{"compound": "K2PdC2", "space_group": "P-3m1", "system": "+1.5% uniaxial strain along [0001], other dimensions held", "method": "GGA-PBEsol", "electron effective mass m* [m0]": 0.39}
{"compound": "In2AlP3", "space_group": "#119", "method": "r²SCAN", "electron effective mass m* [m0]": 0.14}
{"compound": "magnesite (MgCO3)", "space_group": "R-3c", "method": "GGA-PBEsol", "electron effective mass m* [m0]": 1.18}
{"compound": "CaMg2Bi2", "space_group": "#164", "system": "at a pressure of 2 GPa", "method": "GGA-PBEsol", "electron effective mass m* [m0]": 0.28}
{"compound": "Sc2AlN3", "space_group": "#139", "system": "+3% uniaxial strain parallel to [001]", "method": "revPBE", "electron effective mass m* [m0]": 0.22}
{"compound": "zinc-blende ZnS", "space_group": "#216", "system": "-3% biaxial strain parallel to (001)", "method": "GGA-PBEsol", "electron effective mass m* [m0]": 0.17, "observed": "unstrained ZnS (zincblende, F-43m): electron mass 0.3 m_e (298 K)"}
{"compound": "HgF2", "space_group": "Fm-3m", "method": "GGA-PBEsol", "electron effective mass m* [m0]": 0.26}
{"compound": "HgMg2S3", "space_group": "#156", "method": "DFT-LDA", "electron effective mass m* [m0]": 0.15}
{"compound": "HfSiC2", "space_group": "#160", "method": "GGA-PBEsol", "remark": "doubtful", "electron effective mass m* [m0]": 0.46}
{"compound": "TiSiO4", "space_group": "#82", "system": "with the lattice vectors of GeSiO4", "method": "GGA-PBEsol", "electron effective mass m* [m0]": 3.30}
{"compound": "niningerite (MgS)", "system": "(001) plane strained biaxially by +2%, remaining dimensions unchanged", "method": "MS2", "electron effective mass m* [m0]": 0.36}
{"compound": "YGaN2", "space_group": "#156", "system": "-2% biaxial strain parallel to (0001)", "method": "GGA-PBEsol", "electron effective mass m* [m0]": 0.16}
{"compound": "Al3SbAs2", "space_group": "#119", "method": "GGA-PBEsol", "remark": "doubtful", "electron effective mass m* [m0]": 0.33}
{"compound": "antifluorite Rb2Se", "space_group": "Fm-3m", "method": "GGA-PBEsol", "electron effective mass m* [m0]": 0.31}
{"compound": "InAl3P4", "space_group": "P-4m2", "method": "GGA-PBEsol", "remark": "doubtful", "electron effective mass m* [m0]": 0.33}
{"compound": "B2NP", "space_group": "#122", "system": "(110) plane strained biaxially by +1.5%, remaining dimensions unchanged", "method": "GLLB-SC", "remark": "doubtful", "electron effective mass m* [m0]": 0.36}